When single Cs atom on free-standing ML 1H-MoSe₂ with a pair of nearest-neighbour vacant Se columns (adatom at its binding site) is calculated with r2SCAN+rVV10 (remark: this method missed its lab check), the out-of-plane distance from the center plane of the sheet is 4.02 Å.
When Be on Ga's site next to C on O's site in β-Ga2O3 (C2/m) (charge 0, spin 1/2, on the Ga site with 4 O at a mean 1.84 Å and the O site with 3 Ga at a mean 1.87 Å, about C1 symmetry, nucleus: Ga with 4 O at 1.92 to 2.19 Å and 1 C at 1.99 Å, 1.99 Å from the atom with the most spin) is calculated with PBEsol on HSE06 geometries (remark: this charge is never the stable one; the isotropic part lacks core polarization), the A_iso(⁶⁹Ga) is -57.0 MHz and the axial hyperfine coupling constant b of ⁶⁹Ga (with A∥ = a + 2b) is 5.51 MHz.